MgCo4Ga3 (R-3m), (11-20) surface plane, 6.1 Å thick | hybrid DFT (HSE06) (remark: doubtful: it includes the strain energy of another functional's geometry) | surface energy: 0.51 J/m²
H2V2O5 (C2/m), (100) surface plane, 6.0 Å thick | hybrid DFT (HSE06) (remark: doubtful: it includes the strain energy of another functional's geometry) | surface energy: 0.28 J/m²